Simulation summary

reaction Rh(MeCp)(chd)* → Rh(chd)* + (MeCp)* on Rh(111) precovered with 7.6 O per nm², 1.57 nm² cell, chd: 1,3-cyclohexadiene by harmonic transition-state theory on RPBE//rev-vdW-DF2 (remark: includes a transfer of charge that depends on the cell, and is probably overstated; the layer has a lower arrangement that the search missed; the search may have missed a lower arrangement of the layer; may be too fast, as any rise to the separated fragments isn't counted) -> log10 of the forward rate constant in s⁻¹ at 200 °C -5.8, log10 of the forward rate constant in s⁻¹ at 300 °C -2.5, log10 of the forward rate constant in s⁻¹ at 400 °C -0.2
reaction Ni(CH2CHCH2)(Cp)* → Ni(cyclo[CCHCHCHCH])(CH2CHCH2)* + H* on Al/Ni-terminated NiAl(110) precovered with 5.3 CH3 per nm², 0.94 nm² surface supercell by harmonic transition-state theory on r²SCAN+rVV10//rev-vdW-DF2 (remark: the same calculation in rev-vdW-DF2 missed its lab check on clean surfaces' barriers; may be too fast, as any rise to the separated fragments isn't counted) -> log10 of the forward rate constant in s⁻¹ at 200 °C 3.9, log10 of the forward rate constant in s⁻¹ at 300 °C 5.4, log10 of the forward rate constant in s⁻¹ at 400 °C 6.5, log10(reaction probability per collision from the gas) at 300 °C, site blocking by the layer ignored -5.6
SiH<sub>3</sub>Cl* → SiH<sub>2</sub>Cl* + H* step on Si-terminated NiSi<sub>2</sub>(111) at a CH<sub>2</sub>CHCH<sub>2</sub> precoverage of 5.2 nm⁻², 1.15 nm² surface supercell by harmonic transition-state theory on optB88-vdW//rev-vdW-DF2 (remark: the same calculation in rev-vdW-DF2 missed its lab check on clean surfaces' barriers; the surface itself rearranges; the layer has a lower arrangement that the search missed; the layer rearranges into a higher form than its reference, and a lower one may exist; the search may have missed a lower arrangement of the layer) -> log10 of the forward rate constant in s⁻¹ at 200 °C -5.2, log10 of the forward rate constant in s⁻¹ at 300 °C -2.3, log10 of the forward rate constant in s⁻¹ at 400 °C -0.3, log10 of the reverse reaction rate per site in s⁻¹ at unit coverages and 300 °C -5.3
the reaction CH* → C* + H* on Si/Ti-terminated Ti5Si3(0001) by harmonic transition-state theory on rev-vdW-DF2 (remark: this method missed its lab check on barriers; the program warned about an electronic state) -> log10 of the forward rate constant in s⁻¹ at 200 °C 4.7, log10 of the forward rate constant in s⁻¹ at 300 °C 6.1, log10 of the forward rate constant in s⁻¹ at 400 °C 7.1
the reaction IrO(EtCp)* → IrO* + (EtCp)* on Ir(100) by harmonic transition-state theory on RPBE//rev-vdW-DF2 (remark: an adsorbate's ring lies on the surface, and has nearly left its metal) -> log10 of the forward rate constant in s⁻¹ at 200 °C 11.2, log10 of the forward rate constant in s⁻¹ at 300 °C 11.6, log10 of the forward rate constant in s⁻¹ at 400 °C 12.0
splitting of Al(CH<sub>3</sub>)Cl* into AlCl* + CH<sub>3</sub>* on the mixed aluminum/ruthenium-terminated RuAl(110) surface by harmonic transition-state theory on r²SCAN+rVV10//rev-vdW-DF2 (remark: the same calculation in rev-vdW-DF2 missed its lab check on barriers; the slab's lower magnetic state isn't used) -> log10 of the forward rate constant in s⁻¹ at 200 °C 10.4, log10 of the forward rate constant in s⁻¹ at 300 °C 10.6, log10 of the forward rate constant in s⁻¹ at 400 °C 10.8, log10 of the reverse reaction rate per site in s⁻¹ at unit coverages and 300 °C 9.9
reaction MoH2(EtCp)2* + O* → MoH2(cyclo[C(CHCH3)CHCHCHCH])(EtCp)* + OH* on Mo(110) precovered with 9.1 O per nm², 1.75 nm² surface supercell by harmonic transition-state theory on RPBE//rev-vdW-DF2 (remark: an adsorbate's ring lies on the surface, and has nearly left its metal; a lower minimum lies just before the saddle; may be too fast, as any rise to the separated fragments isn't counted) -> lg(k<sub>f</sub>/s⁻¹) at 200 °C, site-normalised, unit coverages -5.7, lg(k<sub>f</sub>/s⁻¹) at 300 °C, site-normalised, unit coverages -2.7, lg(k<sub>f</sub>/s⁻¹) at 400 °C, site-normalised, unit coverages -0.6
Al(C<sub>2</sub>H<sub>5</sub>)Br<sub>2</sub>* → AlBr<sub>2</sub>* + C<sub>2</sub>H<sub>5</sub>* on D0₂₃ ZrAl<sub>3</sub>(110) (Al-terminated) by harmonic transition-state theory on r²SCAN+rVV10//rev-vdW-DF2 (remark: the same calculation in rev-vdW-DF2 missed its lab check on barriers; the saddle is mainly another motion than the bond's breaking) -> log10 of the forward rate constant in s⁻¹ at 200 °C 9.3, log10 of the forward rate constant in s⁻¹ at 300 °C 9.9, log10 of the forward rate constant in s⁻¹ at 400 °C 10.2, log10 of the reverse reaction rate per site in s⁻¹ at unit coverages and 300 °C 11.7, log10 of the fraction of gas-phase collisions with the surface that lead to reaction at 300 °C 0.0
H<sub>2</sub>O* + Cl* → HCl* + OH* on Al/Cu-terminated θ-CuAl<sub>2</sub>(101) by harmonic transition-state theory on RPBE//rev-vdW-DF2 -> lg(k<sub>f</sub>/s⁻¹) at 200 °C, site-normalised, unit coverages 7.1, lg(k<sub>f</sub>/s⁻¹) at 300 °C, site-normalised, unit coverages 8.1, lg(k<sub>f</sub>/s⁻¹) at 400 °C, site-normalised, unit coverages 8.8, log10 of the reverse reaction rate per site in s⁻¹ at unit coverages and 300 °C 11.8
Mo(C<sub>6</sub>H<sub>6</sub>)<sub>2</sub>* → Mo(C<sub>6</sub>H<sub>6</sub>)* + C<sub>6</sub>H<sub>6</sub>* on the Mo/N-terminated β-Mo<sub>2</sub>N(001) surface by harmonic transition-state theory on optB88-vdW//rev-vdW-DF2 (remark: the same calculation in rev-vdW-DF2 missed its lab check on barriers; an adsorbed state has a lower form, perhaps behind a barrier; the path may rise further; a lower path, on which other bonds change too, may exist; only an estimate, as no saddle converged) -> log10 of the forward rate constant in s⁻¹ at 200 °C 0.8, log10 of the forward rate constant in s⁻¹ at 300 °C 2.9, log10 of the forward rate constant in s⁻¹ at 400 °C 4.4
Ti(CH<sub>3</sub>)Cl<sub>3</sub>(ads) → Ti(CH<sub>3</sub>)Cl<sub>2</sub>(ads) + Cl(ads) on C54 TiSi<sub>2</sub>(111) (Si termination, N(CH<sub>3</sub>)<sub>2</sub> precoverage 3.7 nm⁻²), 1.36 nm² surface supercell by harmonic transition-state theory on rev-vdW-DF2 (remark: this method missed its lab check on clean surfaces' barriers; the barrier may be far too high, as the path may not begin at the reactant's lowest pose; the saddle has no imaginary mode on a rigid slab; the surface itself rearranges; the layer rearranges into a higher form than its reference, and a lower one may exist; may be too fast, as any rise to the separated fragments isn't counted) -> log10 of the forward rate constant in s⁻¹ at 200 °C -3.5, log10 of the forward rate constant in s⁻¹ at 300 °C -1.0, log10 of the forward rate constant in s⁻¹ at 400 °C 0.7, log10(reaction probability per collision from the gas) at 300 °C, site blocking by the layer ignored -12.6
SiH(CH<sub>3</sub>)<sub>3</sub>* dissociation into Si(CH<sub>3</sub>)<sub>3</sub>* + H* on the Ru(0001) surface at an acac coverage of 2.5 nm⁻², 1.59 nm² cell, acac: acetylacetonate by harmonic transition-state theory on RPBE//rev-vdW-DF2 (remark: the barrier may be far too high, as the top wasn't joined to the reactant; no saddle, as the path falls straight to the products; may be too fast, as any rise to the separated fragments isn't counted) -> log10 of the forward rate constant in s⁻¹ at 200 °C -0.9, log10 of the forward rate constant in s⁻¹ at 300 °C 1.2, log10 of the forward rate constant in s⁻¹ at 400 °C 2.7
F elimination from adsorbed SiClF<sub>2</sub> to adsorbed SiClF on Si-terminated ZrSi<sub>2</sub>(021) (lattice axes c < a < b) by harmonic transition-state theory on r²SCAN+rVV10//rev-vdW-DF2 (remark: the same calculation in rev-vdW-DF2 missed its lab check on barriers) -> log10 of the forward rate constant in s⁻¹ at 200 °C 0.6, log10 of the forward rate constant in s⁻¹ at 300 °C 2.6, log10 of the forward rate constant in s⁻¹ at 400 °C 4.0, log10 of the reverse reaction rate per site in s⁻¹ at unit coverages and 300 °C 1.7
reaction TiCpCl3* → Ti(cyclo[CCHCHCHCH])Cl3* + H* on Al-terminated γ-TiAl(110) precovered with 17.5 Al per nm², 1.37 nm² surface supercell by harmonic transition-state theory on optB88-vdW//rev-vdW-DF2 (remark: the same calculation in rev-vdW-DF2 missed its lab check on clean surfaces' barriers; an adsorbed state may be short-lived; the barrier may be too low, as DFT didn't follow the whole path; the saddle is mainly another motion than the bond's breaking; may be too fast, as any rise to the separated fragments isn't counted) -> log10 of the forward rate constant in s⁻¹ at 200 °C 0.5, log10 of the forward rate constant in s⁻¹ at 300 °C 2.6, log10 of the forward rate constant in s⁻¹ at 400 °C 4.0
the reaction SiCH3* + H* → CH4* + Si* on W(110) by harmonic transition-state theory on r²SCAN+rVV10//rev-vdW-DF2 (remark: the same calculation in rev-vdW-DF2 missed its lab check on barriers; only an estimate, as no saddle converged) -> lg(k<sub>f</sub>/s⁻¹) at 200 °C, site-normalised, unit coverages -4.8, lg(k<sub>f</sub>/s⁻¹) at 300 °C, site-normalised, unit coverages -1.7, lg(k<sub>f</sub>/s⁻¹) at 400 °C, site-normalised, unit coverages 0.4, log10 of the reverse reaction rate per site in s⁻¹ at unit coverages and 300 °C 5.9
the reaction SiH2I2* → SiHI2* + H* on Si-terminated NbSi2(10-12) precovered with 7.8 CH3O per nm², 1.53 nm² cell by harmonic transition-state theory on rev-vdW-DF2 (remark: this method missed its lab check on clean surfaces' barriers; the surface itself rearranges; it may split as it lands; the barrier may be too high, as the path starts above the reactants' lowest state; the layer rearranges into a higher form than its reference, and a lower one may exist; the barrier may be too low, as DFT didn't follow the whole path) -> log10 of the forward rate constant in s⁻¹ at 200 °C -1.8, log10 of the forward rate constant in s⁻¹ at 300 °C 0.8, log10 of the forward rate constant in s⁻¹ at 400 °C 2.6
reaction CoCp(CO)* → Co(CO)* + (Cp)* on Co/Si-terminated CoSi2(110) by harmonic transition-state theory on optB88-vdW//rev-vdW-DF2 (remark: the same calculation in rev-vdW-DF2 missed its lab check on barriers; the path may rise further; only an estimate, as no saddle converged) -> log10 of the forward rate constant in s⁻¹ at 200 °C -3.0, log10 of the forward rate constant in s⁻¹ at 300 °C -0.1, log10 of the forward rate constant in s⁻¹ at 400 °C 1.9, log10 of the reverse reaction rate per site in s⁻¹ at unit coverages and 300 °C -5.0
the reaction MoH2Cp2* → MoH2(Cp)* + (Cp)* on Si-terminated tetragonal MoSi2(112) precovered with 19.4 Mo per nm², 1.65 nm² cell by harmonic transition-state theory on r²SCAN+rVV10//rev-vdW-DF2 (remark: the same calculation in rev-vdW-DF2 missed its lab check on clean surfaces' barriers; an adsorbate's ring lies on the surface, and has nearly left its metal; an adsorbed state may be short-lived; the surface itself rearranges; may be too fast, as any rise to the separated fragments isn't counted; DFT didn't follow the whole path) -> log10 of the forward rate constant in s⁻¹ at 200 °C 6.6, log10 of the forward rate constant in s⁻¹ at 300 °C 7.5, log10 of the forward rate constant in s⁻¹ at 400 °C 8.2
the reaction HCl* → Cl* + H* on Ni-terminated δ-Ni2Si(100) (axes b < a < c) precovered with 3.8 SiCl per nm², 1.05 nm² cell by harmonic transition-state theory on optB88-vdW//rev-vdW-DF2 (remark: the same calculation in rev-vdW-DF2 missed its lab check on clean surfaces' barriers) -> log10 of the forward rate constant in s⁻¹ at 200 °C 11.8, log10 of the forward rate constant in s⁻¹ at 300 °C 11.8, log10 of the forward rate constant in s⁻¹ at 400 °C 11.9, log10 of the reverse reaction rate per site in s⁻¹ at unit coverages and 300 °C 6.5
N<sub>2</sub>O(a) → NO(a) + N(a) on the Pt(111) facet by harmonic transition-state theory on rev-vdW-DF2 (remark: this method missed its lab check on barriers; an earlier saddle may be higher) -> log10 of the forward rate constant in s⁻¹ at 200 °C 8.6, log10 of the forward rate constant in s⁻¹ at 300 °C 9.1, log10 of the forward rate constant in s⁻¹ at 400 °C 9.4, log10 of the reverse reaction rate per site in s⁻¹ at unit coverages and 300 °C 1.6, log10 of the fraction of gas-phase collisions with the surface that lead to reaction at 300 °C -4.3
reaction Ni(iPr-dad)* + O* → Ni* + CH3CH(CH3)NCH(O)CHNCH(CH3)CH3* on Ni(111), iPr-dad: 1,4-diisopropyl-1,4-diazabutadiene by harmonic transition-state theory on optB88-vdW//rev-vdW-DF2 (remark: the same calculation in rev-vdW-DF2 missed its lab check on barriers; the saddle is only one stage's, and another may be higher; DFT didn't follow the whole path) -> lg(k<sub>f</sub>/s⁻¹) at 200 °C, site-normalised, unit coverages -5.8, lg(k<sub>f</sub>/s⁻¹) at 300 °C, site-normalised, unit coverages -2.4, lg(k<sub>f</sub>/s⁻¹) at 400 °C, site-normalised, unit coverages -0.1, log10 of the reverse reaction rate per site in s⁻¹ at unit coverages and 300 °C 10.2
AlH(CH<sub>3</sub>)<sub>2</sub>(a) → Al(CH<sub>3</sub>)<sub>2</sub>(a) + H(a) on Al-terminated Al<sub>3</sub>Ti(110) predosed to a coverage of 15.0 F atoms/nm², 1.4 nm² surface supercell by harmonic transition-state theory on optB88-vdW//rev-vdW-DF2 (remark: the same calculation in rev-vdW-DF2 missed its lab check on clean surfaces' barriers; the surface itself rearranges; an adsorbed state may be short-lived; the layer has a lower arrangement that the search missed; the saddle has no imaginary mode on a rigid slab; may include a further rebuilding of the surface) -> log10 of the forward rate constant in s⁻¹ at 200 °C 10.8, log10 of the forward rate constant in s⁻¹ at 300 °C 11.1, log10 of the forward rate constant in s⁻¹ at 400 °C 11.3
reaction Al(EtCp)(CH3)2* → Al(EtCp)(CH3)* + CH3* on Al-terminated Ni2Al3(10-11) by harmonic transition-state theory on rev-vdW-DF2 (remark: this method missed its lab check on barriers; an adsorbate's ring lies on the surface, and has nearly left its metal; the saddle has no imaginary mode on a rigid slab; the saddle is mainly another motion than the bond's breaking; further bonds break past the saddle) -> log10 of the forward rate constant in s⁻¹ at 200 °C 10.0, log10 of the forward rate constant in s⁻¹ at 300 °C 10.4, log10 of the forward rate constant in s⁻¹ at 400 °C 10.6, log10 of the reverse reaction rate per site in s⁻¹ at unit coverages and 300 °C 8.8
elementary step SiBrI<sub>2</sub>* → SiI<sub>2</sub>* + Br* on the Si-terminated (210) surface of HfSi (cell with b < c < a) by harmonic transition-state theory on optB88-vdW//rev-vdW-DF2 (remark: the same calculation in rev-vdW-DF2 missed its lab check on barriers; the saddle is mainly another motion than the bond's breaking; further bonds break past the saddle) -> log10 of the forward rate constant in s⁻¹ at 200 °C 12.1, log10 of the forward rate constant in s⁻¹ at 300 °C 12.1, log10 of the forward rate constant in s⁻¹ at 400 °C 12.2, log10 of the reverse reaction rate per site in s⁻¹ at unit coverages and 300 °C 7.6